Computed values

formula, space group, functional, remark, bulk modulus [GPa]
ordered MoS₀.₅SeTe₀.₅, #6, DFT-LDA, -, 56
Sc₂N, #141, MACE-MPA-0 (machine-learned potential), -, 113
AgIn₅S₄Se₄, #111, DFT (PBEsol), -, 30
Fr₂ZnH₄, #139, DFT (PBEsol), -, 16
Sr₂Al₃Ge, #25, DFT (PBEsol), -, 47
ordered InP₀.₂₅As₀.₅Sb₀.₂₅, #111, DFT (PBEsol), -, 54
Cu₂AuZn₃, #123, HSE06 hybrid DFT, -, 113
RbLi2BN2, I4/mmm, PET-OMAD-S+D3(BJ) (machine-learned potential), -, 64
Rh₂InSn, #123, HSE06 hybrid DFT, -, 172
HfCdZn₄, #123, PET-MAD-S 1.6 (machine-learned potential), -, 85
Mg2SiTe2Se2, Fmm2, SevenNet-0 (machine-learned potential), doubtful: it relaxed to a cell whose proportions differ from the given one's by over 8%, 27
Nb₂VSi₂, #127, DFT (PBEsol), -, 205